Computed values

When Y2Se2S [Immm] (evaluated at temperature T = 300 K) is calculated with r²SCAN+rVV10, the median MFP of heat-carrying phonons is 41 nm, the median phonon group velocity (heat-carrying modes) is 2.4 km/s and the median phonon lifetime (heat-carrying modes) is 14 ps.
We ran r²SCAN on NaAlO2 [P41212] (at 600 K) and found that its median MFP of heat-carrying phonons is 11 nm, its median phonon group velocity (heat-carrying modes) is 3.7 km/s and its median phonon lifetime (heat-carrying modes) is 2.0 ps.